Q: What does PET-MAD-S 1.6 (machine-learned potential) give for hafnium germanate [I-4m2, no. 119] (remark: without LO-TO splitting)?
A: The top zone-centre optical mode is 751 cm^-1.

Task: estimate the r2SCAN result for Pb2MgS3 [P-3m1, no. 164] (remark: without LO-TO splitting).
Answer: top zone-centre optical mode 285 cm^-1